{"formula": "Cd₂Se₂TeZn", "sg": "P3m1", "xc": "HSE", "computed min. direct gap [eV]": 1.485}
{"formula": "As₂Li₄Sr", "sg": "R-3m", "xc": "PET-OMat-S (machine-learned potential)", "E_f [eV/atom]": -0.86}